First-principles data

- ZnV3O8 (Iba2): Boltzmann equation in r²SCAN+U mean relative phonon linewidth at 300 K (BTE, r2SCAN+U) 2.80 %
- scandium vanadium oxide (Sc2VO4) (#12), temperature: 300: Boltzmann equation in r²SCAN+U mean relative phonon linewidth at 300 K (BTE, r2SCAN+U) 1.10 %, off-diagonal share of the phonon thermal conductivity at 300 K in an r2SCAN+U BTE calculation 1.00 %
- ScCrO3 (Pnma), temperature: 300: Boltzmann equation in r²SCAN+U mean relative phonon linewidth at 300 K (BTE, r2SCAN+U) 2.25 %, off-diagonal share of the phonon thermal conductivity at 300 K in an r2SCAN+U BTE calculation 11.23 %
- spinel CoFe2O4, temperature: 300: Boltzmann equation in r²SCAN+U mean relative phonon linewidth at 300 K (BTE, r2SCAN+U) 1.68 %, off-diagonal share of the phonon thermal conductivity at 300 K in an r2SCAN+U BTE calculation 2.55 %
- copper cadmium vanadium oxide (CuCdVO4) (#63): Boltzmann equation in r²SCAN+U mean relative phonon linewidth at 300 K (BTE, r2SCAN+U) 15.3 %
- magnesium manganese oxide (Mg11Mn2O13) (#71): Boltzmann equation in r²SCAN+U mean relative phonon linewidth at 300 K (BTE, r2SCAN+U) 1.10 %
- manganese vanadium oxide (MnVO4) (#63), temperature: 300: Boltzmann equation in r²SCAN+U mean relative phonon linewidth at 300 K (BTE, r2SCAN+U) 2.70 %, off-diagonal share of the phonon thermal conductivity at 300 K in an r2SCAN+U BTE calculation 6.35 %
- barium manganese vanadium oxide (BaMnV2O8) (#15), temperature: 300: Boltzmann equation in r²SCAN+U mean relative phonon linewidth at 300 K (BTE, r2SCAN+U) 2.42 %, off-diagonal share of the phonon thermal conductivity at 300 K in an r2SCAN+U BTE calculation 14.81 %